DFT results

compound & space group & case & method & result \\
\hline
MgTl2ZnF6 & P4/mmm & - & GGA-PBEsol & average high-frequency dielectric constant 3.389; long-wavelength index of refraction (isotropic average) 1.841 \\
trigonal FeCo$_2$(10$\bar{1}$0) surface & P$\bar{3}$m1, no. 164 & 10.2 Å thick film & DFT-LDA & magnetic moment 2.01 Bohr magnetons per atom \\
monoclinic ZrTiTe$_4$ & P2/m, no. 10 & - & r2SCAN+D3(BJ) & density of electronic states g(E) within roughly 0.4 eV on either side of the Fermi level 0.389 states/eV per atom \\
monoclinic TiNbAl$_6$(010) surface & C2/m, no. 12 & 3.8 Å thick film & GGA-PBEsol & workfunction 4.26 eV \\
rhombohedral Nb$_2$Cr$_3$Al & R$\bar{3}$m, no. 166 & neutral Al-on-Cr antisite defect (Al$_{\mathrm{Cr}}$), 24 atoms per supercell & r²SCAN & density of electronic states g(E) within roughly 0.4 eV on either side of the Fermi level 0.679 states/eV per atom \\
Sr4Mg5La & P4/mmm & (101) surface, 12.0 Å film & WC & density of electronic states g(E) within roughly 0.2 eV on either side of the Fermi level 0.937 states/eV per atom \\
rhombohedral Sc$_4$RuZnGa$_2$ & R$\bar{3}$m, no. 166 & - & GGA-PBEsol & lowest Γ-point phonon frequency excluding acoustic modes (imaginary reported as negative) 96.85 cm-1 \\
Cr4TiSe8 & P-3m1 & Te substituting for Se (4-fold site), 1 in 16 & r²SCAN & substitutional energy 0.68 eV \\